First-principles data

compound	space group	system	method	remark	result
Rh2B(010) surface	Pnma	5.7 Å thick film	DFT (PBEsol)	-	work function φ 5.14 eV
Pt2Ni5(001) surface	C2/m	5.7 Å thick film	DFT (PBEsol)	-	nearest-neighbor distance averaged over all atoms 2.417 Å; vertical distance between the film's topmost and bottommost nuclei 4.582 Å; minimum interatomic distance 2.376 Å
AlCo7Si8	P1	distant dopant pair	PET-OMat-S (machine-learned potential)	-	binding energy E_b of the defect pair (negative for attraction) 0.577 eV
LaPdZn	Pnma	-	DFT (r2SCAN)	-	electronic density of states near the Fermi level (within about 0.4 eV) 0.631 states/eV per atom; arithmetic mean of the Voigt and Reuss shear moduli 14.47 GPa; VRH Young's modulus 40.86 GPa; Poisson's ratio (Voigt–Reuss–Hill average) 0.412; polycrystalline P-wave velocity 3.480 km/s; polycrystalline shear wave velocity 1.346 km/s
Nb8AsP7	Amm2	C substituting for P (site 3 of 5), 1 in 14	DFT (r2SCAN)	-	substitutional energy 2.57 eV
Pd3AuBi2Sb6	R-3	Sn substituting for Bi, 1 in 8	r²SCAN+SOC	-	electronic density of states near the Fermi level (within about 0.4 eV) 0.382 states/eV per atom
Rb2NaAs(11-20) surface	P63/mmc	10.8 Å thick film	HSEsol	doubtful: it includes the strain energy of another functional's geometry	E_surf 0.30 J m⁻²
Sn4S3SeTe4	P3m1	neutral Te vacancy (V_Te) (site 1 of 4), 36-site supercell	rVV10	doubtful: the cells may differ in a second way, such as a distortion that only some of them made, so their differences needn't come from the stated change	electronic density of states near the Fermi level (within about 0.4 eV) 0.383 states/eV per atom
Cd6S2Se3Te	P31m	(10-10) surface, 6.4 Å film	DFT (LDA)	-	theoretical energy gap 1.71 eV
LuIrAl	P-62m	-	vdW-DF-C09	doubtful: it includes the strain energy of another functional's geometry	ΔE_f -0.92 eV atom⁻¹
CePd2Si2	I4/mmm	-	DFT (PBEsol)	-	volume 17.1 Å³/atom
Mg2Ge2PAs3	C2	-	DFT (r2SCAN)	-	ΔE_f -0.37 eV atom⁻¹
ScVO3	R3c	-	PET-OMat-S (machine-learned potential)	-	arithmetic mean of the Voigt and Reuss shear moduli 65.27 GPa; VRH Young's modulus 175.3 GPa; maximum zone-centre vibrational frequency of the computational cell 644.5 1/cm; excess enthalpy over a mechanical mixture of R-3c V2O3 and R-3c Sc2O3 2.611 meV per atom; Poisson's ratio (Voigt–Reuss–Hill average) 0.343; polycrystalline P-wave velocity 8.026 km/s
BaMgAuZn	R3m	-	r²SCAN+SOC	-	volume 27.3 Å³/atom
double perovskite La2CoPtO6(010) surface	-	11.6 Å thick film	HISS	-	maximum site-projected spin moment 3.036 Bohr magnetons
Ta4Mo3Ir	Pmmm	-	vdW-DF3-opt1	-	electronic density of states near the Fermi level (within about 0.4 eV) 0.560 states/eV per atom
Sr3LiPd3	Cmcm	-	DFT (PBEsol)	-	polycrystalline shear wave velocity 1.885 km/s; θ_D^el 216.2 K
Cd5S3Te2(100) surface	Imm2	8.6 Å thick film	PET-OMat-S (machine-learned potential)	-	E_surf 0.23 J m⁻²
Nb6NiAu	Pm-3	Co incorporated on the Ni sublattice (Co_Ni), 1/4 substitution	MS-PBEl	-	electronic density of states near the Fermi level (within about 0.4 eV) 1.143 states/eV per atom
MoReS3Se	P2/m	isolated sheet, 4-layer slab	r²SCAN+D3(BJ)	-	cleavage energy E_cl 0.53 J m⁻²
NiRe2O8	P-3m1	isolated sheet, layer count 1	rVV10	-	ΔE_f -1.56 eV atom⁻¹
GeSi7C2	R3m	-	hybrid DFT (HSE06)	-	electronic density of states near the Fermi level (within about 0.4 eV) 0.037 states/eV per atom
Ti3AgAl4	P2/m	neutral Al vacancy (V_Al) (next to 2 Ag, 4 Al and 6 Ti), 32-site supercell	DFT (LDA)	-	electronic density of states near the Fermi level (within about 0.4 eV) 0.799 states/eV per atom
LiPoO2Br	P21/m	(010) surface, 8.2 Å film	mBEEF	-	ionization potential 6.96 eV